DFT (r2SCAN) predicts that tetragonal strontium americium vanadium oxide (SrAm₃V₄O₁₆) [P-4m2] has a V–O nearest-neighbor distance of 1.68 Å, an Am–O nearest-neighbor distance of 2.34 Å and a Sr–O nearest-neighbor distance of 2.43 Å.